First-principles data

r²SCAN run on MgZnO2 (Pmc21) with 6.25% of the Mg sites occupied by Ta (1.3×10²¹ cm⁻³), ordered alloy, periodic array of neutral dopants, at the undoped r2SCAN lattice, site symmetry 1, no spin-orbit coupling (remark: not checked against measurements; another form is close in energy, and other methods may prefer it) finished: centre of the Ta d level in the conduction band measured from the top of the valence band = 4.84 eV, lower edge of the Ta d level in the conduction band relative to the VBM = 4.39 eV, E_max(Ta d level in CB) − Ev = 5.31 eV, filling fraction of the Ta d band within the conduction band = 0.0 %, Ta site-projected character of the CB-resonant Ta d state = 54 %